First-principles data

| formula | space group | case | functional | remark | result | measured |
|---|---|---|---|---|---|---|
| PtNiSi2 | P4mm | (110) surface, 9.2 Å film | LDA | doubtful: the cells may differ in a second way, such as a distortion that only some of them made, so their differences needn't come from the stated change | density of states within about 0.2 eV of the Fermi level 0.205 states/eV per atom | - |
| La2PI2 | P-3m1, No. 164 | two-dimensional crystal, 2-layer | PBE+D3(BJ) | doubtful | cleavage energy 0.25 J/m2 | - |
| ε-Ti2N | - | neutral N vacancy (V_N), 24-atom supercell, Ti-rich conditions | r²SCAN | - | formation energy 0.19 eV | - |
| TiN | - | (110) slab, 8.9 Å thick layer | PET-MAD-S 1.6 (machine-learned potential) | - | surface energy 3.05 J/m2 | - |
| cubic Mg2Si | - | - | HSE06@PBE | - | calculated band gap 0.61 eV | band gap 0.77 eV (antifluorite, 0 K) |
| CoFe | Cmmm, No. 65 | (010) slab, 8.1 Å thick layer | GGA-PBE | - | net magnetic moment 2.26 μB/atom | - |
| Si7C | P-43m, No. 215 | - | GGA-PBEsol | - | density 2.512 g/cm³; mean distance to the nearest neighbour 2.124 Å; lattice constant a 5.166 Å; mean distance from C to its 4 nearest neighbours 2.004 Å; mean distance from Si to its 4 nearest neighbours 2.279 Å | - |
| Cs2Pd2PtS4 | Fmmm | - | PET-MAD-S 1.6 (machine-learned potential) | - | formation energy -0.92 eV/atom | - |
| AlMn2B2 MAB phase | - | (100) slab, 5.7 Å thick layer | SevenNet-0 (machine-learned potential) | - | surface energy 2.55 J/m2 | - |
| Sc2O3 | C2/m, No. 12 | - | GGA-PBEsol | - | calculated band gap 3.81 eV | Sc2O3 (bixbyite, Ia-3): band gap 6.3 eV |
| Ti3Co3Si2Ge | P-6 | - | GGA-PBE | - | density of states within about 0.4 eV of the Fermi level 0.769 states/eV per atom; spin polarisation near the Fermi level 2.75 %; largest spin moment on one atom 0.135 μB | - |
| SiAsPO7 | P21, No. 4 | - | r²SCAN | doubtful: it includes the strain energy of another functional's geometry | energy of mixing from SiP2O7 and SiAs2O7 in the P21/c structure 6.304 meV/atom | - |